crystal  symmetry  case  theory  remark  result
La4Bi2O  #107  -  r2SCAN+rVV10  -  net magnetization 0.23 μB per atom
Hf5Ge3  #140  -  r²SCAN  -  net magnetization 0.00 μB per atom
Tb2FeCo3  #166  (01-12) face  r²SCAN  -  work function Φ 3.25 eV
CaAs2S2F4  #139  (105) face  r²SCAN  perhaps lowered by a distortion  γ_surf 0.09 J/m²
Pt7Ag4  C2/m  -  r²SCAN  -  equilibrium crystal shape (ECS) elongation 1.11; flatness of the Wulff construction 1.04; area fraction of the dominant facet family in the Wulff shape 28 %; average surface energy of the equilibrium crystal shape 1.479 J/m²; formation energy of a 5-nanometer particle 0.155 eV atom⁻¹; equilibrium crystal shape (ECS) sphericity Ψ 0.93
Ca2V3O8  C2/m  (31-1) surface  r2SCAN+rVV10  -  electron affinity (semilocal DFT) 4.30 eV; ionisation energy I at the semilocal level 4.66 eV
wurtz-stannite Cu2ZnSiS4  -  (120) face  r²SCAN  -  E_ad (intact H2, r2SCAN) -0.06 eV
HfTi5N5  #12  isolated Ga solute atom  r²SCAN  -  enthalpy of solution of Ga 3.24 eV; enthalpy of dissolution per Ga atom at saturation 4.15 eV; lattice volume change per dissolved gallium atom 0.7 Å³
CuMgInTe3  #21  -  r2SCAN+rVV10  -  bulk modulus 47 GPa
Y4Cd3In  #166  -  r2SCAN+rVV10  -  equilibrium crystal shape (ECS) elongation 1; flatness of the Wulff construction 1; average surface energy of the equilibrium crystal shape 1.27 J/m²; formation energy of a 5-nanometer particle -0.211 eV atom⁻¹; equilibrium crystal shape (ECS) sphericity Ψ 0.96
BaLa2MgO5  #140  -  G₀W₀@r2SCAN  -  calculated smallest vertical QP gap minus fundamental QP gap (G₀W₀ without e–h interaction) 0.00 eV
PtIr7N16  #1  -  r²SCAN  -  modulus of elasticity in shear 212 GPa; Young's modulus 531 GPa